Simulation summary

crystal & space group & case & method & calculated largest E$_{g}$ near the Fermi energy [eV] & calculated HOMO-LUMO energy gap ΔE$_{HL}$ [eV] \\
\hline
InAlS$_{3}$ & - & 2D slab & HISS & 3.730 & 3.730 \\
Be$_{2}$ZnTe$_{3}$ & No. 9 & Zn$_\text{Be}^{0}$ (site 1 of 2), 36-atom host supercell & HSE06 & 2.739 & 2.739 \\
YInSe$_{3}$ & No. 156 & Te$_\text{Se}$ (next to 1 In), 1 of 27 replaced & r2SCAN+rVV10 & 0.915 & 0.915 \\
LiSrCuF6 & P312 & Br substituting for F, 1 in 18 & LDA+U & 4.386 & 0.291 \\